Cu₇Au₅ (C2/m), neutral Cu monovacancy (site 1 of 4), in the copper-rich limit, using a cell of 36 atoms by r2SCAN -> formation energy E_f 0.64 eV
YbCoIn5 (P4/mmm), neutral In vacancy (11-fold site), 28-atom cell, from the pure elements by HSE06 (remark: doubtful: it includes the strain energy of another functional's geometry) -> formation energy E_f 1.32 eV
ScNi4Ga (F-43m), neutral Ni vacancy, 24-atom cell, from the pure elements by SCAN (remark: doubtful: it includes the strain energy of another functional's geometry) -> formation energy E_f 1.42 eV
Rh₉MoTa₂ (P4/mmm), neutral Ta monovacancy, pure-element reservoirs, 48-atom supercell by PBEsol -> formation energy E_f 4.26 eV
TiSc₄As₅ (I4/m), neutral As monovacancy (next to 5 Sc and 1 Ti), pure-element reservoirs, 40-atom supercell by PBEsol -> formation energy E_f 3.07 eV
LaMg₅Ba₄ (P4/mmm), neutral Ba-on-La antisite defect, pure-element reservoirs, 40-atom supercell by r2SCAN -> formation energy E_f 0.27 eV
SnNiIn (F4̄3m), neutral Sn-on-In antisite defect, pure-element reservoirs, 24-atom supercell by PBEsol -> formation energy E_f -0.07 eV
InZnF₅ (C2/c), neutral In monovacancy, pure-element reservoirs, 28-atom supercell by SevenNet-0 (machine-learned potential) -> formation energy E_f 11.50 eV
Au₂RhSc₃ (P4/mmm), neutral Rh monovacancy, pure-element reservoirs, 24-atom supercell by PET-MAD-S 1.6 (machine-learned potential) -> formation energy E_f 2.84 eV
W2V2S5Te3 (P3m1), neutral Cu interstitial, 36-atom cell, from the pure elements by SevenNet-l3i5 (machine-learned potential) (remark: doubtful: it includes the strain energy of another functional's geometry) -> formation energy E_f -0.08 eV
Ti₃HfO₈ (Cm), neutral O monovacancy (site 5 of 8), pure-element reservoirs, 36-atom supercell by SevenNet-0 (machine-learned potential) -> formation energy E_f 5.37 eV
Zn₄STe₃ (P1), neutral Te monovacancy (site 1 of 3), pure-element reservoirs, 32-atom supercell by PET-MAD-S 1.6 (machine-learned potential) -> formation energy E_f 3.27 eV
hexagonal LaPO₄, neutral native P interstitial, pure-element reservoirs, 36-atom supercell by LDA (remark: doubtful: it includes the strain energy of another functional's geometry) -> formation energy E_f 3.24 eV
ZnPt₂Sc (I4̄m2), neutral Sc-on-Pt antisite defect (site 2 of 2), pure-element reservoirs, 36-atom supercell by SOGGA (remark: doubtful: it includes the strain energy of another functional's geometry) -> formation energy E_f 0.49 eV
Sr2YS3 (P-3m1), neutral Y vacancy, 24-atom cell, from the pure elements by PET-OMAD-S (machine-learned potential) -> formation energy E_f 1.97 eV
SnGeSi (I4̄m2), neutral Si monovacancy (next to 4 Ge), pure-element reservoirs, 30-atom supercell by HSE06 (remark: doubtful: it includes the strain energy of another functional's geometry) -> formation energy E_f 3.04 eV
SnIn₂CdO₆ (R3), neutral Cd-on-In antisite defect (site 2 of 2), pure-element reservoirs, 30-atom supercell by HSE06 (remark: doubtful: it includes the strain energy of another functional's geometry) -> formation energy E_f 3.78 eV
TiMo5Ge2 (P-4m2), neutral Mo vacancy (next to 2 Ti), 32-atom cell, from the pure elements by r2SCAN -> formation energy E_f 2.17 eV
Ruddlesden–Popper Ta₂SrK₂O₇, neutral O monovacancy (site 1 of 3), pure-element reservoirs, 24-atom supercell by MACE-MPA-0 (machine-learned potential) -> formation energy E_f 5.78 eV
CoCuAl4 (P3m1), neutral Al vacancy (next to 12 Al), 24-atom cell, from the pure elements by PET-OMat-S (machine-learned potential) -> formation energy E_f 0.66 eV
AlIn₇PAs₇ (Pmm2), neutral In-on-As antisite defect (site 7 of 7), pure-element reservoirs, 32-atom supercell by PET-OMat-S (machine-learned potential) -> formation energy E_f 1.83 eV
SnGeSeTe (Pm), neutral Se-on-Te antisite, 32-atom cell, from the pure elements by HSE06 (remark: doubtful: it includes the strain energy of another functional's geometry) -> formation energy E_f -0.29 eV
AgNi₃Co₄ (P2/m), neutral Ni-on-Ag antisite defect, pure-element reservoirs, 32-atom supercell by r2SCAN -> formation energy E_f -1.23 eV
SnSiGe₂ (Cm), neutral Sn-on-Si antisite defect (site 2 of 4), pure-element reservoirs, 32-atom supercell by LAK (remark: doubtful: it includes the strain energy of another functional's geometry) -> formation energy E_f 0.40 eV
GaZnTiHf (I4̄m2), neutral Hf monovacancy, pure-element reservoirs, 32-atom supercell by MS1 (remark: doubtful: it includes the strain energy of another functional's geometry) -> formation energy E_f 1.93 eV
HgTl₂SiSe₄ (I4̄2m), neutral H interstitial, pure-element reservoirs, 32-atom supercell by PET-MAD-S 1.6 (machine-learned potential) -> formation energy E_f 0.59 eV
CuPdLaCa (F4̄3m), neutral Ca monovacancy, pure-element reservoirs, 32-atom supercell by PET-OMAD-S (machine-learned potential) -> formation energy E_f 1.92 eV
SnGe11Si4 (P1), neutral Ge vacancy (site 11 of 11), 32-atom cell, from the pure elements by r²SCAN-L (remark: doubtful: it includes the strain energy of another functional's geometry) -> formation energy E_f 2.67 eV
Cu₄NiCo₃ (Amm2), neutral Co monovacancy (next to 4 Co, 6 Cu and 2 Ni), pure-element reservoirs, 32-atom supercell by r2SCAN -> formation energy E_f 1.18 eV
Ga₃B₂As₅ (Imm2), neutral As monovacancy (next to 2 B and 2 Ga), pure-element reservoirs, 50-atom supercell by PBEsol (remark: doubtful: it relaxed to a cell whose proportions differ from the given one's by over 8%) -> formation energy E_f 2.90 eV
NbHfPb₂O₆ (I4mm), neutral Nb-on-Pb antisite defect, pure-element reservoirs, 30-atom supercell by LDA (remark: doubtful: it includes the strain energy of another functional's geometry) -> formation energy E_f 0.79 eV
RhMoNb₁₄ (P4/mmm), neutral Nb monovacancy (site 2 of 5), pure-element reservoirs, 32-atom supercell by HSE06 (remark: doubtful: it includes the strain energy of another functional's geometry) -> formation energy E_f 2.52 eV